compound & system & theory & remark & mean initial-state chemical shift in O 1s binding energy with respect to the same sites in the defect-free host [eV] \\
\hline
amorphous InGaZnO4 & 17 O atoms (those within 4 Å of the defect) at an O vacancy holding two H (charge 0; as two H on metals; the missing O was bonded to 1 Ga and 2 Zn; nearest metals Zn at 1.5 Å, Zn at 2.7 Å, Zn at 2.8 Å, Zn at 3.5 Å and Ga at 3.5 Å) & r²SCAN & not checked against measurements; a learned potential made the glass; the structure isn't a minimum in HSE06; includes a lasting rearrangement of the glass & -0.10 \\